First-principles data

At the B2GP-PLYP-D3(BJ)//ωB97X-D3(BJ) level, the reaction CH2FI(g) → CHFI(g) + H(g) (remark: not checked against measurements) shows an energy required to break the bond at T = 0 K of 4.12 eV. At the ωB97M-V//ωB97X-D3(BJ) level, the reaction VO2Br⁺(g) → VOBr(g) + O⁺(g) (remark: not checked against measurements; unsure, as CCSD(T) disagrees) shows an energy of dissociation at 0 K of 8.02 eV. At the rev-vdW-DF2 level, the reaction Al(CH3CH(CH2)CH3)2(N(CH3)2)* → Al(CH3CH(CH2)CH3)(N(CH3)2)* + CH3CH(CH2)CH3* on Al/Sc-terminated Al3Sc(111) (remark: this method missed its lab check) shows a forward activation barrier from the adsorbed reactant of 0.52 eV and a TS energy vs. gas-phase reactant of -1.49 eV. At the harmonic transition-state theory on optB88-vdW//rev-vdW-DF2 level, the dissociation of adsorbed CH3OH into adsorbed CH3 and OH on the Al-terminated Al3Ti(110) surface (remark: the same calculation in rev-vdW-DF2 missed its lab check on barriers) shows a log10 k_f(200 °C) in s⁻¹ of 3.0, a log10 k_f(300 °C) in s⁻¹ of 4.9, a log10 k_f(400 °C) in s⁻¹ of 6.2, a log10 of the backward rate constant in site⁻¹ s⁻¹ at 300 °C and unit coverages of -8.2 and a log10 of the reactive sticking coefficient at 300 °C of -5.4. At the r2SCAN meta-GGA level, a Pt_Si-Na_i pair in elemental silicon (Si) (total spin moment of 1 μB in the +2 charge state and 0 μB in the +1 charge state) (remark: the spin is unsure; the pair isn't bound at some charges; one charge would lose its carrier to a band; the carrier changes its orbital on the way; such barriers missed their lab check, and real ones can be far lower) shows a nonradiative hole capture barrier in the Marcus approximation, charge state +1 before capture of 0.10 eV. According to HISS + transition-state theory with r²SCAN prefactors, missing oxygen atom in amorphous In-Ga-Zn oxide with In, Ga and Zn in the atomic ratio 5:1:6 (N = 162 atoms, sample 6) (remark: a learned potential made the glass; not checked against measurements) has an E_a(D) of the defect (q = +2, 100–400 °C) of 1.02 eV and a log10 D_0 (cm²/s), q = +2, 100–400 °C of -0.7. At the rev-vdW-DF2 level, the reaction NH* → H* + N* on N/Ti-terminated TiN(100) shows a stretched N-H bond length in the TS geometry (bond breaking) of 1.32 Å, a magnitude of the imaginary frequency at the transition state in the rigid-slab approximation of 1277 1/cm, a q_ads(TS), net Bader charge of -0.46 e and a ZPE correction to the forward barrier of -0.09 eV. At the PBEsol on HSE06 geometries level, a Na_Ga center in gallium mononitride (GaN) (charge +1, spin 3/2, about C3v symmetry, nucleus: Na with 4 N at 2.22 to 2.23 Å, part of the defect, 2.23 Å from the atom with the most spin) shows a sodium-23 electric quadrupole coupling constant eQV_zz/h of -0.59 MHz and a N↑ − N↓ in the atom's Voronoi cell of 0.054 electrons. According to r²SCAN+rVV10, the reaction Si-CH3 + NH3 → Si-NH2 + CH4 of one molecule with one Si-CH3 bond in low-k organosilicate glass (SiCOH) with a 1:3 CH3:Si ratio (Si30C10O55H30 supercell) (reactant complex at a single typical site: bond length 1.83 Å, Si under attack with 3 O and 1 C neighbors, departing C with 3 H and 1 Si neighbors at 109°, 111° and 112° to the bond) (remark: the glass is a bond-switching model) has a distance of the departing carbon atom from the attacked silicon atom of 1.83 Å, a Si–N distance (attacked atom to the molecule's N) of 3.94 Å, a distance between the attacking molecule's nitrogen and the transferring hydrogen of 1.02 Å and a C(leaving)–H(transferred) distance of 3.84 Å. According to DD-PBE0 on HSE06 geometries, an O_i-O_i pair in monoclinic hafnium dioxide (charge -1, spin 1/2, about C1 symmetry, nucleus: O with 1 O at 2.01 Å and 3 Hf at 2.08 to 2.25 Å, 2.01 Å from the atom with the most spin) (remark: this charge is never the stable one) has a ¹⁷O Fermi contact term of -49.7 MHz, an anisotropic part b of the ¹⁷O hyperfine interaction (A∥ = a_iso + 2b) of -69.0 MHz, a ¹⁷O nuclear quadrupole coupling e²Qq/h of -4.40 MHz and a N↑ − N↓ in the atom's Voronoi cell of 0.408 electrons. According to r²SCAN+rVV10, a shorted capacitor of tetragonal (P4mm) PbTiO3 (001) between Rh(001) electrodes (17 cation planes thick, ending in TiO2, fcc Rh strained to fit the film, abrupt single-domain model) (remark: not checked against measurements) has an out-of-plane strain ε_zz in the middle of the film (vs. bulk at the same in-plane lattice constants) of -2.0 % and a mean bulk cation–anion polar displacement along the out-of-plane direction of 0.41 Å. At the PBE0-D3(BJ)//ωB97X-D3(BJ) level, the gas-phase dissociative electron attachment e⁻ + disilazane → SiH3NH⁻ + SiH3 (remark: not checked against measurements) shows a 0 K thermochemical limit for the reaction of 2.55 eV. At the PBEsol ΔSCF on r²SCAN geometries level, Nb on W's site in 2H-WSe2 (P63/mmc) (2H polytype, at the measured lattice, charge -1, atom: W with 6 Se at 2.52 to 2.53 Å, 3.3 Å from the defect) (remark: such values missed their lab check, which had only other elements) shows an E_B(W 4f) − E_B(W 4f, perfect crystal) of -0.42 eV. According to HSE06 on r²SCAN geometries, an In atom (neighbours O at 2.11, 2.19, 2.22, 2.23, 2.24 and 2.35 Å; nearest metal Ga at 3.00 Å; 6.24 Å from the defect) at an O vacancy holding one H (charge 0; as H on metal; the missing O was bonded to 3 In and 1 Zn; nearest metals In at 2.0 Å, In at 2.1 Å, Zn at 2.4 Å, Zn at 3.2 Å and Zn at 3.2 Å) in amorphous In-Ga-Zn oxide (In:Ga:Zn = 2:1:3) (remark: a learned potential made the glass; it may ionize in a larger cell; this form is never the stable one in HSE06) has a N_s↑ − N_s↓ in the atom's PAW sphere of 0.002 electrons, an atomic p spin population (PAW sphere) of 0.000 electrons and a d-orbital spin population in the atom's PAW sphere of 0.000 electrons. At the scalar-relativistic MP2 level, an isolated neutral He–Mn atom pair (lowest-energy electronic solution found, vs. two non-interacting atoms) (remark: not checked against measurements) shows an interaction potential at an internuclear distance of 0.05 Å of 10025.1 eV, an interaction potential at an internuclear distance of 0.07 Å of 6344.9 eV, an interaction potential at an internuclear distance of 0.1 Å of 3754.5 eV, an interaction potential at an internuclear distance of 0.125 Å of 2648.6 eV, an interaction potential at an internuclear distance of 0.15 Å of 1965.3 eV and an interaction potential at an internuclear distance of 0.2 Å of 1179.1 eV. At the DFT (PBEsol) level, interstitial H at the (112)[1-10] symmetric tilt grain boundary in C11b WSi2 (one solute atom per 0.82 nm²) (remark: not checked against measurements) shows a Rice-Wang change in work of separation per solute atom, solute at its most stable site on either fracture surface (negative if embrittling) of -0.67 eV.